## monoclinic HfO2 (P2_1/c, No. 14), In-on-Hf substitution paired with a N-on-O substitution (InHf–NO), charge +3, spin 1/2, on the O site with 3 Hf at a mean 2.08 Å, about C1 symmetry, nucleus: Hf with 6 O at 2.06 to 2.16 Å and 1 N at 2.43 Å, 2.43 Å from the atom with the most spin
PBEsol on HSE06 geometries results
remark: the isotropic part lacks core polarization
A_iso(¹⁷⁷Hf): -6.75 MHz
dipolar ¹⁷⁷Hf hyperfine coupling constant T (A∥ = a_iso + 2T): -0.62 MHz